With r2SCAN on r2SCAN+rVV10 geometries, we obtain for a surface Al atom (bonded to 4 O and F, and to F of the adsorbate; 1.8 Å below the adsorbate-free surface's top heavy atom) beside intact adsorbed NF3 on amorphous Al<sub>2</sub>O<sub>3</sub> surface with F at an areal density of 7.2 atoms/nm² (adsorption density 0.90 nm⁻²) (remark: one small patch, and a learned potential made the glass; the surface is metastable, as it has a lower form; partly dissociated, with a bond stretched by over 18%; at best metastable, as a reacted form is lower) an atoms-in-molecules (AIM) charge on Al in the ground state of 2.53 e and an Al Bader charge (core-hole state, incl. hole charge) of 3.00 e.